Simulation summary

When SF4 adsorbed on Si(100)-(2×1), with one OH and one H on each dimer, and every OH on the same side of the row (coverage 0.85 per nm², reacted: split into SF2 (unbound) and 2 × F (on Si), 2 S-F bonds opened) is calculated with ωB97M-V//r2SCAN+rVV10 (remark: not checked against measurements; other products may be lower), the reactive adsorption energy from the gas (negative if exothermic) is -2.64 eV.